Computed values

1. gaseous SiF3(StBu), name: (tert-butanethiolato)trifluorosilane: ωB97M-V//ωB97X-D3(BJ) energy change of the cation on relaxation from the neutral geometry -0.39 eV
2. gaseous BMe(OiPr), name: isopropoxo(methyl)boron: ωB97M-V//ωB97X-D3(BJ) energy change of the cation on relaxation from the neutral geometry -1.76 eV
3. gaseous Mo(NH2)4, name: tetraamidomolybdenum: ωB97M-V//ωB97X-D3(BJ) energy change of the cation on relaxation from the neutral geometry -0.12 eV
4. gaseous WO2S, name: dioxosulfidotungsten: ωB97M-V//ωB97X-D3(BJ) energy change of the cation on relaxation from the neutral geometry -0.27 eV, anion relaxation energy (E_relaxed − E_neutral geometry) -0.33 eV